MnGaAl3 (Imma), AFM, alternating (110) planes by PBEsol => density of states within about 0.2 eV of the Fermi energy 0.551 states/eV per atom, maximum local spin moment 0.000 μB, total energy relative to the ferromagnetically initialized calculation 11.24 meV per Mn atom